Calculated properties

wurtzite gallium nitride, complex of a vacant Ga site and Sn at the Ga position, charge -1, spin 1/2, about C1 symmetry, nucleus: Ga with 4 N at 1.92 to 1.95 Å, 1.93 Å from the atom with the most spin; PBEsol on HSE06 geometries (remark: the isotropic part lacks core polarization); gallium-69 contact hyperfine constant -74.9 MHz; ⁶⁹Ga anisotropic hyperfine parameter b (A∥ = a + 2b) 2.88 MHz